First-principles data

At the r²SCAN level, PbZr2Ba3O9 in No. 164 shows a lowest ω_opt(Γ) (< 0 if imaginary) of 80.03 cm-1, an average high-frequency dielectric constant of 4.625, a zero-frequency electronic refractive index (directional average) of 2.151 and an optical birefringence (extraordinary minus ordinary) of -0.002.
At the N12 level, PdMn3C in No. 221 (remark: not the ground state) shows a lowest ω_opt(Γ) (< 0 if imaginary) of 159.7 cm-1.
According to GFN1-xTB (tight binding), Ga4N3As in P3m1 has a lowest ω_opt(Γ) (< 0 if imaginary) of 39.73 cm-1.
At the r²SCAN level, indium(II) sulfide in No. 58 (ε_biax = -4.5% in the (010) plane) shows a lowest ω_opt(Γ) (< 0 if imaginary) of 43.43 cm-1, an average high-frequency dielectric constant of 8.725 and a zero-frequency electronic refractive index (directional average) of 2.954.
At the r²SCAN level, Zn2CaK2Te4 in No. 12 (at the lattice parameters of K2CaCd2Te4) shows a lowest ω_opt(Γ) (< 0 if imaginary) of 44.06 cm-1, an average high-frequency dielectric constant of 5.256 and a zero-frequency electronic refractive index (directional average) of 2.292.
At the HSE level, ZrNb2Si2 in P4/mbm shows a lowest ω_opt(Γ) (< 0 if imaginary) of 125.8 cm-1.
According to LDA, L12 TaCo3 in Pm-3m has a lowest ω_opt(Γ) (< 0 if imaginary) of 174.1 cm-1.
According to GGA-PBEsol, RuLaBa2O6 in No. 148 (remark: not the ground state) has a lowest ω_opt(Γ) (< 0 if imaginary) of 41.61 cm-1.
At the GGA-PBEsol level, MgZrSc2 in No. 47 shows a lowest ω_opt(Γ) (< 0 if imaginary) of 112.6 cm-1, an electron-phonon mass enhancement parameter λ of 0.888 and a mean free path of electrons at 300 K of 1.642 nm.
At the HSE level, Al2PdAgTa2 in No. 12 (at the lattice parameters of Ta2CuPdAl2) shows a lowest ω_opt(Γ) (< 0 if imaginary) of 55.86 cm-1.
According to r²SCAN, Sb2ZrO5 in No. 36 has a lowest ω_opt(Γ) (< 0 if imaginary) of 50.59 cm-1, an average high-frequency dielectric constant of 4.788 and a zero-frequency electronic refractive index (directional average) of 2.188.
According to GGA-PBEsol, Ga8P4As3Sb in P3m1 (on the lattice of In8P4As3Sb) has a lowest ω_opt(Γ) (< 0 if imaginary) of 29.42 cm-1.